r2SCAN with HSE06 band edges gives the point defect Tb_Y in BaY₄Si₅O₁₇ [P2₁/m] (Wyckoff 4f, x = 0.3, y = 0.04, z = 0.62, most favourable chemical potentials for this defect) a formation energy with Fermi level in mid gap of 0.05 eV. r2SCAN with HSE06 band edges predicts that the point defect Sn_Ga in MgGa₂SiN₄ [I4̄2m] (growth conditions giving the lowest defect formation energy) (remark: further charges may be stable) has a formation energy with Fermi level in mid gap of 1.47 eV. r2SCAN+rVV10 with HSE06 band edges gives the point defect Te_Sb in Ba₂AgSb [Fm3̄m] (growth conditions giving the lowest defect formation energy) a formation energy with Fermi level in mid gap of 1.01 eV. r2SCAN+rVV10 with HSE06 band edges predicts that the point defect In_Sn in ilmenite TiSnO₃ (growth conditions giving the lowest defect formation energy) (remark: further charges may be stable) has a formation energy with Fermi level in mid gap of 0.34 eV.